TaPd in P4/mmm, (110) surface, 7.9 Å film / MACE-MPA-0 (machine-learned potential) / specific surface energy: 2.3 J/m^2
tetragonal americium oxychloride (AmOCl) in P4/nmm, No. 129, (100) surface plane, 3.9 Å thick film / HSE06 (remark: doubtful: it includes the strain energy of another functional's geometry) / specific surface energy: 0.3 J/m^2